Computed values

Formula, Space group, System, Functional, Remark, Result, lab value
ordered ZnS0.5Se0.5, "R3m, rhombohedral", "point defect Mg(Zn) (next to 3 S and 1 Se), 1 in every 14 substituted", rev-vdW-DF2, -, calculated width of the largest electronic gap close to EF 1.479 eV; calculated E_LUMO − E_HOMO 1.479 eV, -
ordered Sn0.0625Si0.4375Ge0.5, "Pm, monoclinic", "neutral point defect V(Ge) (site 5 of 8), supercell of 32 atoms", PBEsol, -, average outward breathing displacement of the defect's nearest neighbours -0.607 Å; largest host-atom relaxation distance 2.074 Å, -
ordered Hf0.5Zr0.5O2, "P-4m2, tetragonal", "point defect F(O) (next to 2 Zr), 25% F doping", PBE, -, unit-cell edge length c 5.893 Å; average bond length at the dopant site (2 nearest neighbors) 2.211 Å; relative change in volume per atom 10.47 %, -
SnGeBi4Se4Te4, -, "neutral Se vacancy (site 1 of 4) in a sheet, 28-atom cell", r2SCAN, doubtful, E_vac − E_CBM 4.6 eV, -
Bi3SbSeTe5, Cm, "sheet, 1 layer", LDA, doubtful, E_vac − E_CBM 4.8 eV, -
CsCl-type caesium iodide (1 1 0) surface, -, 15.9-Å-thick slab, rSCAN, -, ionization potential 5.2 eV, CsI (Pm-3m): ionisation energy 6.45 eV (photoelectric threshold)
cubic potassium silicofluoride (1 1 0) surface, "Fm-3m, cubic", 11.4-Å-thick slab, PBEsol, -, ionization potential 8.3 eV, -
magnesium mercury zinc oxide (MgHgZn4O6), "Cm, monoclinic", -, PBEsol, -, average distance between Mg and its 4 nearest neighbours 1.970 Å; average distance between Hg and its 4 nearest neighbours 2.222 Å, -